{"compound": "gaseous W(OH)2", "system": "name: dihydroxotungsten", "method": "B2GP-PLYP-D3(BJ)//ωB97X-D3(BJ)", "remark": "not checked against measurements; a ground state's spin is unsure", "vertical ionization energy [eV]": 7.04, "adiabatic ionization energy [eV]": 7.01, "adiabatic electron affinity [eV]": 0.35}
{"compound": "gaseous Ni(CO)2(SMe2)", "system": "name: dicarbonyl(dimethyl sulfide)nickel", "method": "B2GP-PLYP-D3(BJ)//ωB97X-D3(BJ)", "remark": "not checked against measurements; the double hybrid and the other functionals disagree; an electronic state is unsure", "vertical ionization energy [eV]": 8.94}
{"compound": "gaseous TaF4(OiPr)", "system": "name: tetrafluoro(isopropoxo)tantalum", "method": "B2GP-PLYP-D3(BJ)//ωB97X-D3(BJ)", "remark": "not checked against measurements", "vertical ionization energy [eV]": 12.00, "adiabatic ionization energy [eV]": 10.30, "adiabatic electron affinity [eV]": 0.68, "anion vertical detachment energy [eV]": 1.92}
{"compound": "gaseous Te(iPr)2", "system": "name: diisopropyltellurium", "method": "PBE0-D3(BJ)//ωB97X-D3(BJ)", "remark": "not checked against measurements", "vertical ionization energy [eV]": 7.40, "adiabatic ionization energy [eV]": 7.34}
{"compound": "gaseous HfCl2(OEt)", "system": "name: dichloro(ethoxo)hafnium", "method": "PBE0-D3(BJ)//ωB97X-D3(BJ)", "remark": "not checked against measurements", "vertical ionization energy [eV]": 7.34, "adiabatic ionization energy [eV]": 7.02, "vertical electron affinity [eV]": 0.80, "adiabatic electron affinity [eV]": 0.83, "anion vertical detachment energy [eV]": 0.93}
{"compound": "gaseous Si2HCl5", "system": "name: pentachlorodisilane", "method": "B2GP-PLYP-D3(BJ)//ωB97X-D3(BJ)", "vertical ionization energy [eV]": 10.44, "adiabatic ionization energy [eV]": 9.65, "adiabatic electron affinity [eV]": 0.99}
{"compound": "gaseous CF3CHFCHF2", "system": "name: 1,1,1,2,3,3-hexafluoropropane", "method": "PBE0-D3(BJ)//ωB97X-D3(BJ)", "vertical ionization energy [eV]": 12.61, "adiabatic ionization energy [eV]": 11.58}
{"compound": "gaseous Mg(NMe2)(OH)", "system": "name: (dimethylamido)(hydroxo)magnesium", "method": "r2SCAN-D4//ωB97X-D3(BJ)", "remark": "not checked against measurements", "vertical ionization energy [eV]": 7.35, "adiabatic electron affinity [eV]": 0.57, "anion vertical detachment energy [eV]": 1.14}
{"compound": "gaseous n-Si4H10", "system": "name: tetrasilane", "method": "CCSD(T)//ωB97X-D3(BJ)", "vertical ionization energy [eV]": 9.82, "adiabatic ionization energy [eV]": 8.87, "adiabatic electron affinity [eV]": 0.08}
{"compound": "gaseous AsH2I", "system": "name: iodoarsine", "method": "CCSD(T)//ωB97X-D3(BJ)", "vertical ionization energy [eV]": 9.27}
{"compound": "gaseous Ru(CO)2(CNMe)", "system": "name: dicarbonyl(methyl isocyanide)ruthenium", "method": "PBE0-D3(BJ)//ωB97X-D3(BJ)", "remark": "not checked against measurements", "vertical ionization energy [eV]": 6.56, "adiabatic ionization energy [eV]": 6.47, "vertical electron affinity [eV]": 0.80, "adiabatic electron affinity [eV]": 1.27, "anion vertical detachment energy [eV]": 1.89}
{"compound": "gaseous Fe(CO)", "system": "name: carbonyliron", "method": "PBE0-D3(BJ)//ωB97X-D3(BJ)", "remark": "not checked against measurements; a ground state's spin is unsure; the neutral has a lower form", "vertical ionization energy [eV]": 6.69, "vertical electron affinity [eV]": 0.74, "adiabatic electron affinity [eV]": 0.84}
{"compound": "gaseous TiF3(NH2)", "system": "name: amidotrifluorotitanium", "method": "r2SCAN-D4//ωB97X-D3(BJ)", "remark": "not checked against measurements", "vertical ionization energy [eV]": 10.65, "adiabatic ionization energy [eV]": 9.96, "vertical electron affinity [eV]": 0.27, "adiabatic electron affinity [eV]": 0.70, "anion vertical detachment energy [eV]": 1.37}
{"compound": "gaseous Ti(vinyl)(OMe)3", "system": "name: trimethoxo(vinyl)titanium", "method": "B2GP-PLYP-D3(BJ)//ωB97X-D3(BJ)", "remark": "not checked against measurements", "vertical ionization energy [eV]": 9.21, "adiabatic ionization energy [eV]": 7.92, "adiabatic electron affinity [eV]": 0.30, "anion vertical detachment energy [eV]": 1.03}
{"compound": "gaseous TeF6", "system": "name: tellurium hexafluoride", "method": "PBE0-D3(BJ)//ωB97X-D3(BJ)", "remark": "not checked against measurements", "vertical ionization energy [eV]": 15.15, "adiabatic ionization energy [eV]": 14.43, "vertical electron affinity [eV]": 1.78, "anion vertical detachment energy [eV]": 4.28}
{"compound": "gaseous PCl3", "system": "name: phosphorus trichloride", "method": "CCSD(T)//ωB97X-D3(BJ)", "vertical ionization energy [eV]": 10.46}
{"compound": "gaseous NsBu2", "system": "name: di-sec-butylaminyl radical", "method": "ωB97M-V//ωB97X-D3(BJ)", "remark": "not checked against measurements", "vertical ionization energy [eV]": 8.53, "adiabatic ionization energy (the cation is rearranged) [eV]": 4.50, "vertical electron affinity [eV]": 0.54, "anion vertical detachment energy [eV]": 0.93}
{"compound": "gaseous PdCl", "system": "name: palladium monochloride", "method": "PBE0-D3(BJ)//ωB97X-D3(BJ)", "remark": "not checked against measurements", "vertical ionization energy [eV]": 9.71, "adiabatic ionization energy [eV]": 9.67, "vertical electron affinity [eV]": 1.88, "adiabatic electron affinity [eV]": 1.89, "anion vertical detachment energy [eV]": 1.94}
{"compound": "gaseous SiEt(OMe)", "system": "name: ethyl(methoxo)silicon", "method": "B2GP-PLYP-D3(BJ)//ωB97X-D3(BJ)", "remark": "not checked against measurements", "vertical ionization energy [eV]": 8.09, "adiabatic ionization energy [eV]": 7.63, "adiabatic electron affinity [eV]": 0.14, "anion vertical detachment energy [eV]": 0.31}
{"compound": "gaseous SiH2(PMe3)", "system": "name: dihydrido(trimethylphosphine)silicon", "method": "B2GP-PLYP-D3(BJ)//ωB97X-D3(BJ)", "remark": "not checked against measurements", "vertical ionization energy [eV]": 7.24, "adiabatic ionization energy [eV]": 6.50}
{"compound": "gaseous AlH2", "system": "name: aluminium dihydride", "method": "CCSD(T)//ωB97X-D3(BJ)", "remark": "not checked against measurements", "vertical ionization energy [eV]": 7.86, "vertical electron affinity [eV]": 0.78, "adiabatic electron affinity [eV]": 1.12, "anion vertical detachment energy [eV]": 1.40}
{"compound": "gaseous Si(NH2)(NMe2)2", "system": "name: amidobis(dimethylamido)silicon", "method": "PBE0-D3(BJ)//ωB97X-D3(BJ)", "remark": "not checked against measurements", "vertical ionization energy [eV]": 6.22, "adiabatic ionization energy [eV]": 5.09, "vertical electron affinity [eV]": -0.01, "adiabatic electron affinity [eV]": 0.83, "anion vertical detachment energy [eV]": 1.53}
{"compound": "gaseous GaH3(OH2)", "system": "name: aquatrihydridogallium", "method": "PBE0-D3(BJ)//ωB97X-D3(BJ)", "remark": "not checked against measurements", "vertical ionization energy [eV]": 10.14, "adiabatic ionization energy [eV]": 9.05, "adiabatic electron affinity (the anion is in loosely held pieces) [eV]": 0.31, "anion vertical detachment energy (the anion is in loosely held pieces) [eV]": 1.44}
{"compound": "gaseous InCl3(NMe3)", "system": "name: trichloro(trimethylamine)indium", "method": "ωB97M-V//ωB97X-D3(BJ)", "remark": "not checked against measurements", "vertical ionization energy [eV]": 10.80, "adiabatic ionization energy (the cation is in loosely held pieces) [eV]": 8.95, "adiabatic electron affinity [eV]": 1.31, "anion vertical detachment energy [eV]": 2.49}